## fluorite-structured SrF2(111)–Re(0001) interface
r2SCAN+rVV10 results
remark: this method failed a lab check: a work of adhesion's change between two substrates
ideal work of separation: 0.560 J m-2
metal–substrate work of adhesion Wa (not exceeding 2σ_metal): 0.556 J m-2
wetting angle: 146 degrees

## Pm-3m NdZn(110) on Fm-3m Cu(100), fit 4
r2SCAN+rVV10 results
ideal work of separation: 2.62 J m-2
shortest distance across the interface: 2.47 Å
contact potential difference Φ(NdZn) − Φ(Cu): -1.12 eV

## YSi2(001) (I41/amd)/Pd13Te3(100) (Fd-3m) interface
r2SCAN+rVV10 results
ideal work of separation: 4.04 J m-2
shortest distance across the interface: 2.31 Å
contact potential difference Φ(YSi2) − Φ(Pd13Te3): -0.141 eV

## Fm-3m Ag(111) on P63/mmc MgMoN2(0001)
r2SCAN+rVV10 results
shortest distance across the interface: 2.80 Å
interface dipole barrier: 1.01 eV

## Fm-3m Pd(110) on P4/nmm WO3(001), fit 2
r2SCAN+rVV10 results
shortest distance across the interface: 2.15 Å
interface dipole barrier: -1.54 eV

## AlAs1−xPx (x = 0.1875)/In0.125Al0.1875Ga0.6875As heterojunction (substrate: GaAs(001))
HSE06+SOC results
conduction band offset of In0.125Al0.1875Ga0.6875As with respect to AlAs0.8125P0.1875: 0.0284 eV
valence band offset of AlAs0.8125P0.1875 with respect to In0.125Al0.1875Ga0.6875As: -0.604 eV
calculated bandgap of AlAs0.8125P0.1875: 1.96 eV
calculated bandgap of In0.125Al0.1875Ga0.6875As: 1.38 eV

## SiB3(110) (Imma) on Ge(110) (Fd-3m)
r2SCAN+rVV10 with HSE06 band edges results
valence band offset of SiB3 with respect to Ge: -1.09 eV
conduction band offset of SiB3 with respect to Ge: 0.424 eV

## P6/mmm HfB2(10-11) on Fd-3m MgRh2O4(110)
r2SCAN+rVV10 with HSE06 band edges results
remark: this method failed a lab check: a barrier's change between two metals on one substrate
electron Schottky barrier: 1.34 eV
hole Schottky barrier: 1.78 eV